Simulation summary

Ca2ScPt7P3 (space group I-4m2), Pt_P^{0} (4-fold site), 26-atom cell, from the pure elements by r2SCAN meta-GGA -> formation energy E_f 3.02 eV
Mg4CdTe5 (space group R3m), V_Te^{0} (site 1 of 5), 30-atom cell, from the pure elements by DFT (PBEsol) -> formation energy E_f 3.05 eV
Sr2Rh4CuSb3 (space group P-4m2), V_Sr^{0}, 30-atom cell, from the pure elements by PET-OMat-S (machine-learned potential) -> formation energy E_f 3.20 eV
W2Rh3Zn (space group P4/mmm), Zn_Rh^{0} (next to 4 Rh, 4 W and 4 Zn), 24-atom cell, from the pure elements by PET-OMat-S (machine-learned potential) -> formation energy E_f 0.86 eV